HSE06 run on SrLaGe4 [I-4m2, #119] finished: calculated bandgap = 0.00 eV
HISS run on VMoNi10 [P-1, #2] finished: calculated bandgap = 0.00 eV
PBEsol run on AgCd2GaSe4 [I-42m, #121] finished: calculated bandgap = 0.32 eV [measured: AgCd2GaSe4 (phase not stated): band gap = 1.74 eV (77 K, approximate value)]
HISS run on Lu2NiZn [Fm-3m, #225] finished: calculated bandgap = 0.00 eV
HSE06+D3 run on LiYI4 [P2/m, #10] finished: calculated bandgap = 3.20 eV
M06 run on BaSrTe2 [P4/mmm, #123], uniaxial strain ∥ [001]: +1% finished: calculated bandgap = 3.01 eV
HISS+SOC run on In5N2PAs2 [Cm, #8] finished: calculated bandgap = 0.30 eV
PBEsol run on Bi2ScAlO6 [R3, #146], biaxially strained by -0.75% in the (0001) plane finished: calculated bandgap = 2.93 eV